{"formula": "reaction AlH3(N(CH3)3)* → AlH3* + N(CH3)3* on Al/Ni-terminated NiAl(110) precovered with 3.2 PF3 per nm²", "case": "0.94 nm² cell", "xc": "r²SCAN+rVV10//rev-vdW-DF2", "remark": "the same calculation in rev-vdW-DF2 missed its lab check on clean surfaces' barriers; no saddle was found on the path", "energy of the proposed path's top above the adsorbed reactant [eV]": 1.11, "energy of the proposed path's top relative to the gas-phase reactant [eV]": -1.35}
{"formula": "NbC", "sg": "Fm-3m", "case": "interstitial N atom (N_{i}), most stable site, N next to 1 C, N taken from NH3 with release of H2", "xc": "r2SCAN", "remark": "not checked against measurements; the defect's cell may have distorted, which slightly raises its energy", "solution energy (without zero-point energy) [eV]": 4.63, "solution energy (with zero-point energy) [eV]": 4.25}
{"formula": "hydroxylated α-cristobalite SiO2(101) (single silanols, 4.9 OH/nm²)", "case": "band of the O-H stretch of hydrogen-bonded OH bonded to Hf and Si (one mode per cell) at the reacting site after the step O-HfI3* + H → O-HfI2* + HI (earlier: HfI4 binds at O-H and loses I as HI), 1.6 nm² cell", "xc": "r²SCAN+rVV10", "remark": "such values missed their lab check in r2SCAN+rVV10; the product may have lower forms", "harmonic wavenumber [cm-1]": 3538, "harmonic wavenumber with D in place of H [cm-1]": 2577}
{"formula": "fluorinated wurtzite ZnO(10-10), with 11.9 F per nm²", "case": "ligand transfer F* + B(OCH3)3 → OCH3* + BF(OCH3)2, which hands OCH3 to a top Zn atom (originally bonded to 4 F and 1 O), 1.34 nm² cell", "xc": "r²SCAN+rVV10", "remark": "not checked against measurements; the surface is metastable, as it has a lower form", "adsorption energy before reaction (negative if bound) [eV]": -1.55, "reaction energy (from the separated reactants to the separated products) [eV]": -0.21, "reaction energy (from the separated reactants to the adsorbed products, before desorption) [eV]": -0.71, "desorption energy of the gaseous product [eV]": 0.50}
{"formula": "In on Al's site near the interface of Al2O3 on As-terminated In0.5Ga0.5As(001)", "case": "5.1 Å into the amorphous Al2O3 from interface 1, the upper As-terminated (001) face of In0.5Ga0.5As against Al2O3, at a site bonded to 5 O", "xc": "r2SCAN", "remark": "one site in one model; shallow levels aren't counted", "stable charge across the gap of In0.5Ga0.5As [e]": 0.00}
{"formula": "pristine α-Al2O3(0001)", "case": "C atom (bonded to O and S, and to O of the surface) of intact adsorbed COS, coverage 0.73 per nm²", "xc": "r²SCAN ΔSCF on r²SCAN+rVV10 geometries", "remark": "its lab check passed, but had no case like this; less sure, as electrons probably drifted into a level that the hole pulls down", "core-level C 1s binding energy (from the vacuum level of the adsorbate-free surface, calibrated to one measured line) [eV]": 294.55}
{"formula": "wurtzite AlN", "sg": "P6_3mc", "case": "S–Ti defect pair (S_{N}–Ti_{Al}), charge +1, spin 1/2, about Cs symmetry, nucleus: Al with 4 N at 1.86 to 1.94 Å, 2.76 Å from the atom with the most spin, mean of 2 alike", "xc": "PBEsol on HSE06 geometries", "remark": "the isotropic part lacks core polarization", "isotropic ²⁷Al hyperfine coupling a [MHz]": 18.1, "axial ²⁷Al hyperfine coupling b (A∥ = a + 2b) [MHz]": -0.51}
{"formula": "a free-standing (101) film of 8 cation layers cut from polar orthorhombic (Pca21) HfO2", "case": "polar axis c, with 1 × (O replaced by N on the positive face and H⁺ added on the negative face) per 36 Å² cell", "xc": "r²SCAN on r²SCAN+rVV10 geometries", "remark": "not checked against measurements; the bare film is only metastable", "energy change from the bare film (per pair of charges put on the faces, taking up NH3 and giving off H2O, negative if favorable) [eV]": -0.001}
{"formula": "polar orthorhombic Hf0.5Zr0.5O2(111) thin film (space group Pca2_1) with iridium (111) top and bottom electrodes shorted together", "case": "10 cation planes thick, ordered alloy, fcc Ir strained to fit the film, abrupt single-domain model, polarization counted from cubic fluorite", "xc": "r²SCAN+rVV10", "remark": "not checked against measurements", "out-of-plane electric field in the film (negative if it opposes the polarization) [MV/cm]": 0.6}
{"formula": "dissociation of adsorbed RuOF4 into adsorbed RuF4 and O on CO-precovered Ru(0001) (7.9 CO per nm²)", "case": "1.02 nm² cell", "xc": "harmonic transition-state theory on rev-vdW-DF2", "remark": "this method missed its lab check on clean surfaces' barriers; may be too fast, as any rise to the separated fragments isn't counted", "log10 of the forward rate constant in s⁻¹ (200 °C)": 11.1, "log10 of the forward rate constant in s⁻¹ (300 °C)": 11.4, "log10 of the forward rate constant in s⁻¹ (400 °C)": 11.6, "log10 of the reaction probability per collision from the gas (300 °C, if the layer doesn't block it)": 0.0}
{"formula": "O vacancy with 2 N in place of 2 O beside it near the interface of orthorhombic HfO2(100) on amorphous SiO2", "case": "0.7 Å into the orthorhombic HfO2 from interface 1", "xc": "TASK", "remark": "one site in one model; a metastable level in HSE06; includes a wider rearrangement of the stack; the same calculation in HSE06 missed its lab check", "transition level above valence band of orthorhombic HfO2 (+1/0) [eV]": 1.43}
{"formula": "C_O with added H near the a-Al2O3/a-InGa3Zn2O8 interface", "case": "5.9 Å into the amorphous InGa3Zn2O8 from interface 1", "xc": "HISS", "remark": "one site in one model; a metastable level in HSE06; the glass itself may hold the carrier; includes a wider rearrangement of the stack; the same calculation in HSE06 missed its lab check", "transition level above valence band of amorphous InGa3Zn2O8 (+3/+2) [eV]": 3.67}
{"formula": "amorphous InGaZnO_x (In/Ga/Zn molar ratio 1/2/1)", "case": "O atom (bonded to 2 In and 2 Zn; 3.99 Å from the defect) at an O vacancy with one H 2.3 Å away (charge -1; as H on metal; the missing O was bonded to 1 In, 2 Ga and 1 Zn; the metals nearest to the vacant site are Ga at 1.6 Å, In at 1.7 Å, Ga at 2.5 Å, Zn at 2.6 Å and In at 3.7 Å)", "xc": "r2SCAN", "remark": "such values missed their lab check; a learned potential made the glass; metals trap two of the electrons, and in HSE06 such forms are almost never as stable as charge +1", "quadrupole coupling C_Q of ¹⁷O [MHz]": -1.62, "field-gradient asymmetry η": 0.78}
{"formula": "wurtzite-phase Al0.67Sc0.33N (0001) layer between two grounded Ti-terminated TiN (111) contacts", "case": "8 cation planes thick, ordered alloy with zigzag chains of the rarer cation, rock-salt TiN strained to fit the film, abrupt single-domain model, with Ta in place of the metal of the electrode's first plane at its top interface, polarized away from the top interface", "xc": "LDA on r²SCAN+rVV10 geometries", "remark": "not checked against measurements; the electrode is strained by up to 5.6%; an electrode reconstructed", "out-of-plane electric field in the film (negative if it opposes the polarization) [MV/cm]": 5.2}
{"formula": "oxygen vacancy (V_O) in amorphous gallium zinc oxide with Ga:Zn = 1:5", "case": "mean over 3 sites with 2 Ga + 1 Zn around the O site", "xc": "HSE06", "remark": "a learned potential made the glass; not checked against measurements", "lowest single-hop barrier (charge +2, the vacancy moves) [eV]": 0.84}
{"formula": "perovskite-type CaTiO3 co-doped on the Ti sublattice with 1 In and 1 Nb per 8 formula units", "case": "lowest arrangement found, stress-free, space group P1", "xc": "r²SCAN+rVV10", "remark": "not checked against measurements", "mean bond length of In [Å]": 2.111, "shortest bond of In [Å]": 2.102, "effective coordination number of In": 6, "largest displacement of In from its ideal site [Å]": 0.01, "largest displacement of O from its ideal site [Å]": 0.62}
{"formula": "amorphous InGaZnO_x (In/Ga/Zn molar ratio 2/3/1)", "case": "Ga atom (bonded to 5 O; 2.54 Å from the defect) at an O vacancy holding one H (charge +1; as H on metal; the missing O was bonded to 2 In and 2 Ga; nearest metals Ga at 1.9 Å, In at 2.3 Å, Ga at 2.5 Å, In at 2.8 Å and Ga at 3.6 Å)", "xc": "LAK on r²SCAN geometries", "remark": "such values missed their lab check; a learned potential made the glass", "quadrupole coupling C_Q of ⁷¹Ga [MHz]": 24.0}
{"formula": "zinc-blende GaAs", "case": "C–vacancy defect pair (C_{As}–V_{As}), charge +2, Cs symmetry, local vibrational mode: the 2nd highest of 3", "xc": "RPBE at r²SCAN's lattice", "harmonic wavenumber (64-site cell, one k-point) [cm-1]": 584}
{"formula": "dissociation of adsorbed CCHCHCCHC into adsorbed CHCCHCHC and adsorbed carbon on the Mo/Si-terminated tetragonal MoSi2(110) surface", "xc": "harmonic transition-state theory on r²SCAN+rVV10//rev-vdW-DF2", "remark": "the same calculation in rev-vdW-DF2 missed its lab check on barriers", "log10 of the forward rate constant in s⁻¹ (200 °C)": -4.2, "log10 of the forward rate constant in s⁻¹ (300 °C)": -1.1, "log10 of the forward rate constant in s⁻¹ (400 °C)": 1.2, "log10 of the backward rate constant in s⁻¹ (300 °C, per site at unit coverages)": -1.5}
{"formula": "Ge(110), each top Ge atom capped by one H, after adsorption of 1.5 H nm⁻²", "case": "removal of one surface atom as GeH4(g), 1.36 nm² cell", "xc": "rev-vdW-DF2//r²SCAN+rVV10", "remark": "not checked against measurements; a rebuilt layer, which a real surface needn't reach; an upper bound", "removal energy (at the easiest site found, with any ligands taken from the surface) [eV]": 1.54}
{"formula": "TiN(001)/a-SiO2/TiN(001) MIM structure with 1.7 added oxygen atoms per nm²", "case": "Si atom (bonded to 2 O at 1.66 to 1.76 Å, 1 N at 1.93 Å and 1 Ti at 2.56 Å; 2.9 Å from the defect's centre; 2.0 Å into the amorphous SiO2 from the electrode's outer plane) at H on O's site (2.0 Å into the amorphous SiO2 from the electrode's outer plane) in a stack", "xc": "PBEsol ΔSCF on r²SCAN geometries", "remark": "atoms' shifts narrowly missed their lab check; one small model of the interface; the oxide's binding energies are probably too high", "core-level Si 2p binding energy (from the Fermi level, calibrated to one measured line) [eV]": 101.50}
{"formula": "reaction IrO(EtCp)* → IrO* + (EtCp)* on Ir(100)", "xc": "RPBE//rev-vdW-DF2", "remark": "this method puts whole depositions too far uphill; an adsorbate's ring lies on the surface, and has nearly left its metal", "reaction energy (each species adsorbed separately) [eV]": -1.59}
{"formula": "zinc-blende GaP", "sg": "F-43m", "case": "Au substitutional on Ga (Au_{Ga}), charge -1, spin 1/2, about Cs symmetry, nucleus: P with 4 Ga at 2.36 to 2.38 Å, 7.69 Å from the atom with the most spin, mean of 2 alike", "xc": "r²SCAN on HSE06 geometries", "remark": "the isotropic part lacks core polarization", "isotropic ³¹P hyperfine coupling a [MHz]": 35.4, "axial ³¹P hyperfine coupling b (A∥ = a + 2b) [MHz]": 9.57}
{"formula": "gas-phase dissociative electron attachment e⁻ + AlCl(NMe2)2 → AlCl(NMe2)⁻ + NMe2", "xc": "CCSD(T)//ωB97X-D3(BJ)", "remark": "not checked against measurements", "thermochemical threshold energy at 0 K [eV]": 2.19}